Simulation summary

LaIrI (P-3m1) by HSE06 hybrid DFT -> calculated band gap with spin-orbit coupling 0.00 eV
Zr3Au4 (I4/mmm) by r2SCAN meta-GGA -> calculated band gap with spin-orbit coupling 0.00 eV
CeU2Se6 (C2/m) by r2SCAN+rVV10 -> calculated band gap with spin-orbit coupling 0.00 eV
Ba6BiSe2Br3 (C2/m) by r2SCAN+rVV10 -> calculated band gap with spin-orbit coupling 0.00 eV
Mg2Ti2Ir3 (R-3m) by r2SCAN meta-GGA -> calculated band gap with spin-orbit coupling 0.00 eV
ZrSeI (Pmmn) by HSE06 hybrid DFT -> calculated band gap with spin-orbit coupling 0.00 eV
K3Na4Hg4 (Immm) by r2SCAN meta-GGA -> calculated band gap with spin-orbit coupling 0.00 eV
CaLa2Pt (R3m) by r2SCAN meta-GGA -> calculated band gap with spin-orbit coupling 0.00 eV
SrNi2Sn (P63/mmc) by r2SCAN meta-GGA -> calculated band gap with spin-orbit coupling 0.00 eV
La2Co3IrP4 (P-4m2) by r2SCAN meta-GGA -> calculated band gap with spin-orbit coupling 0.00 eV
Sr4Cu2WMoO12 (P4/m) by HSE06 hybrid DFT -> calculated band gap with spin-orbit coupling 3.12 eV
Ca2Au3Ga6 (P-62m) by r2SCAN meta-GGA -> calculated band gap with spin-orbit coupling 0.00 eV
Hf2Rh5Sb (Pbam) by HSE06 hybrid DFT -> calculated band gap with spin-orbit coupling 0.00 eV
Tl3YSn2Se6 (C2/m) by r2SCAN+rVV10 -> calculated band gap with spin-orbit coupling 0.00 eV
La2Au2As3 (C2/m) by HSE06 hybrid DFT -> calculated band gap with spin-orbit coupling 0.00 eV
Ta4WSe10 (Cm) by r2SCAN+rVV10 -> calculated band gap with spin-orbit coupling 0.00 eV
Sr4Au2O (I4/mmm) by HSE06 hybrid DFT -> calculated band gap with spin-orbit coupling 0.00 eV
Ag2Ga2Sn (C2/m) by r2SCAN meta-GGA -> calculated band gap with spin-orbit coupling 0.00 eV
VIr5Al4 (P4/mmm) by r2SCAN meta-GGA -> calculated band gap with spin-orbit coupling 0.00 eV
RhIr2Ga3 (P4/mmm) by r2SCAN meta-GGA -> calculated band gap with spin-orbit coupling 0.00 eV
Y5IrSe4 (I4/mmm) by HSE06 hybrid DFT -> calculated band gap with spin-orbit coupling 0.00 eV
TaNiRh2 (P4/mmm) by r2SCAN meta-GGA -> calculated band gap with spin-orbit coupling 0.00 eV
Cu4AuSi (Imma) by r2SCAN meta-GGA -> calculated band gap with spin-orbit coupling 0.00 eV
anti-ThCr2Si2-type Ce2BiO2 by r2SCAN meta-GGA -> calculated band gap with spin-orbit coupling 0.00 eV